1,3-CHD/Ru(10$\bar{1}$5), chd: 1,3-cyclohexadiene by detailed balance with unit sticking on RPBE//rev-vdW-DF2 (remark: the same calculation in rev-vdW-DF2 missed its lab check on binding energies) -> log10(k$_{des}$/s⁻¹) at 200 °C 0.9, log10(k$_{des}$/s⁻¹) at 300 °C 3.8, log10(k$_{des}$/s⁻¹) at 400 °C 5.8
MoF$_6$* on Si-terminated Mo$_5$Si$_3$(110) by detailed balance with unit sticking on optB88-vdW//rev-vdW-DF2 (remark: the same calculation in rev-vdW-DF2 missed its lab check on binding energies) -> log10(k$_{des}$/s⁻¹) at 200 °C -2.7, log10(k$_{des}$/s⁻¹) at 300 °C 0.4, log10(k$_{des}$/s⁻¹) at 400 °C 2.5
Al(Me-amd)(C$_2$H$_5$)$_2$* on mixed Al/Ni-terminated NiAl(110), Me-amd: N,N'-dimethylacetamidinate by detailed balance with unit sticking on optB88-vdW//rev-vdW-DF2 (remark: the same calculation in rev-vdW-DF2 missed its lab check on binding energies) -> log10(k$_{des}$/s⁻¹) at 200 °C 5.8, log10(k$_{des}$/s⁻¹) at 300 °C 8.5, log10(k$_{des}$/s⁻¹) at 400 °C 10.4
cyclo[C(CHCH3)CHCHCHCH] adsorbed on Mo(110) by detailed balance with unit sticking on optB88-vdW//rev-vdW-DF2 (remark: the same calculation in rev-vdW-DF2 missed its lab check on binding energies) -> log10(k$_{des}$/s⁻¹) at 200 °C -18.8, log10(k$_{des}$/s⁻¹) at 300 °C -12.2, log10(k$_{des}$/s⁻¹) at 400 °C -7.6
cyclo[CH(SiCl3)CHCHCHCH] adsorbed on Ni/Si-terminated NiSi(010) (axes b < a < c) by detailed balance with unit sticking on rev-vdW-DF2 (remark: this method missed its lab check on binding energies) -> log10(k$_{des}$/s⁻¹) at 200 °C -4.4, log10(k$_{des}$/s⁻¹) at 300 °C -0.3, log10(k$_{des}$/s⁻¹) at 400 °C 2.6
MoF$_6$* on Si-terminated Mo$_3$Si(110) by detailed balance with unit sticking on optB88-vdW//rev-vdW-DF2 (remark: the same calculation in rev-vdW-DF2 missed its lab check on binding energies) -> log10(k$_{des}$/s⁻¹) at 200 °C -7.8, log10(k$_{des}$/s⁻¹) at 300 °C -3.8, log10(k$_{des}$/s⁻¹) at 400 °C -1.0
Ni-terminated δ-Ni$_2$Si(100) (axes b < a < c) with adsorbed cyclo[CH(SiI$_3$)CHCHCHCH] by detailed balance with unit sticking on optB88-vdW//rev-vdW-DF2 (remark: the same calculation in rev-vdW-DF2 missed its lab check on binding energies) -> log10(k$_{des}$/s⁻¹) at 200 °C -7.7, log10(k$_{des}$/s⁻¹) at 300 °C -2.9, log10(k$_{des}$/s⁻¹) at 400 °C 0.4
CO$_2$ adsorbate on the silicon-terminated (112) face of tetragonal-phase MoSi$_2$ by detailed balance with unit sticking on rev-vdW-DF2 (remark: this method missed its lab check on binding energies) -> log10(k$_{des}$/s⁻¹) at 200 °C 7.9, log10(k$_{des}$/s⁻¹) at 300 °C 9.4, log10(k$_{des}$/s⁻¹) at 400 °C 10.4
CH3OH adsorbed on Si-terminated tetragonal WSi2(112) by detailed balance with unit sticking on optB88-vdW//rev-vdW-DF2 (remark: the same calculation in rev-vdW-DF2 missed its lab check on binding energies) -> log10(k$_{des}$/s⁻¹) at 200 °C 9.3, log10(k$_{des}$/s⁻¹) at 300 °C 10.4, log10(k$_{des}$/s⁻¹) at 400 °C 11.2
CH$_3$F* on Al-terminated Al$_3$Ta(110) by detailed balance with unit sticking on r2SCAN+rVV10//rev-vdW-DF2 (remark: the same calculation in rev-vdW-DF2 missed its lab check on binding energies) -> log10(k$_{des}$/s⁻¹) at 200 °C 11.7, log10(k$_{des}$/s⁻¹) at 300 °C 12.1, log10(k$_{des}$/s⁻¹) at 400 °C 12.3
cyclo[CH(SiCl3)CHCHCHCH] adsorbed on Si-terminated IrSi(011) (axes b < a < c) by detailed balance with unit sticking on optB88-vdW//rev-vdW-DF2 (remark: the same calculation in rev-vdW-DF2 missed its lab check on binding energies) -> log10(k$_{des}$/s⁻¹) at 200 °C 1.7, log10(k$_{des}$/s⁻¹) at 300 °C 4.8, log10(k$_{des}$/s⁻¹) at 400 °C 6.9
AlH$_3$_ads on rhodium (111) by detailed balance with unit sticking on optB88-vdW//rev-vdW-DF2 (remark: the same calculation in rev-vdW-DF2 missed its lab check on binding energies) -> log10(k$_{des}$/s⁻¹) at 200 °C -21.5, log10(k$_{des}$/s⁻¹) at 300 °C -15.0, log10(k$_{des}$/s⁻¹) at 400 °C -10.5
O$_2$ adsorbate on (021)-oriented C49 TiSi$_2$ terminated by its Si plane (lattice constants a < c < b) by detailed balance with unit sticking on optB88-vdW//rev-vdW-DF2 (remark: the same calculation in rev-vdW-DF2 missed its lab check on binding energies; some starts fell apart, so it may be short-lived) -> log10(k$_{des}$/s⁻¹) at 200 °C -13.7, log10(k$_{des}$/s⁻¹) at 300 °C -8.5, log10(k$_{des}$/s⁻¹) at 400 °C -4.8
Si2H6 adsorbed on Si-terminated NbSi2(10-12) by detailed balance with unit sticking on r2SCAN+rVV10//rev-vdW-DF2 (remark: the same calculation in rev-vdW-DF2 missed its lab check on binding energies; some starts fell apart, so it may be short-lived) -> log10(k$_{des}$/s⁻¹) at 200 °C 6.1, log10(k$_{des}$/s⁻¹) at 300 °C 7.9, log10(k$_{des}$/s⁻¹) at 400 °C 9.1
AlHF2 adsorbed on Al/Ir-terminated IrAl(110) by detailed balance with unit sticking on RPBE//rev-vdW-DF2 (remark: the same calculation in rev-vdW-DF2 missed its lab check on binding energies; a bond is so stretched that an adsorbate may be little more than its pieces) -> log10(k$_{des}$/s⁻¹) at 200 °C -8.5, log10(k$_{des}$/s⁻¹) at 300 °C -4.1, log10(k$_{des}$/s⁻¹) at 400 °C -1.0
CH3C(CH2)OH adsorbed on Al/Rh-terminated RhAl(110) by detailed balance with unit sticking on optB88-vdW//rev-vdW-DF2 (remark: the same calculation in rev-vdW-DF2 missed its lab check on binding energies) -> log10(k$_{des}$/s⁻¹) at 200 °C 7.1, log10(k$_{des}$/s⁻¹) at 300 °C 8.9, log10(k$_{des}$/s⁻¹) at 400 °C 10.2